{"formula": "EuGeN2", "sg": "P3m1, #156", "case": "+1% biaxial strain in the (0001) plane", "xc": "GGA-PBEsol", "Fermi-surface average of v_F [10⁵ m/s]": 0.940, "maximum spin magnetic moment on a single atom [μB]": 6.365, "strain energy per atom [meV/atom]": 0.782, "⟨σ_∥⟩ (tension positive) [GPa]": 0.854}
{"formula": "InLiO", "sg": "P4/mmm, #123", "xc": "GGA-PBE", "Fermi-surface average of v_F [10⁵ m/s]": 7.100}
{"formula": "ordered Rb0.5Li0.5Au", "sg": "P4/mmm, #123", "case": "at 4 GPa", "xc": "BLYP", "remark": "doubtful", "Fermi-surface average of v_F [10⁵ m/s]": 6.261}
{"formula": "CuGaO2", "sg": "P3m1", "case": "on the lattice of CuAlO2", "xc": "LDA+U", "Fermi-surface average of v_F [10⁵ m/s]": 1.200}